Computed values

DFT-PBEsol run on Ag3NO3Se [R3c], As substituting for N, 1 in 4 finished: substitution energy = -1.06 eV
DFT-HSE06 run on SnSiTe3 [P-1, no. 2], As dopant on a Te site (AsTe) (site 2 of 3), site fraction 1/18 (remark: doubtful: it includes the strain energy of another functional's geometry) finished: substitution energy = 1.13 eV